Computed values

Task: estimate the DFT (r2SCAN) result for a pair made of an O dopant on an As site and a Ga vacancy ($\mathrm{O_{As}}$–$\mathrm{V_{Ga}}$) in zinc-blende GaAs (space group No. 216) (M$_{tot}$ = 2 μ_B at q = 0, M$_{tot}$ = 1 μ_B at q = -1) (remark: such values missed their lab check).
Answer: ħΩ (charge 0, 0/-1 configuration coordinate) 9 meV, E$_{rel}$ (q = -1, from the q = 0 geometry) 0.10 eV, dimensionless Huang–Rhys coupling constant S for the defect relaxing in charge state -1 from its charge 0 geometry 7.5, ħΩ (charge -1, 0/-1 configuration coordinate) 13 meV and 0 K emission peak width (FWHM) for capture of a CBM electron by the 0 charge state 0.11 eV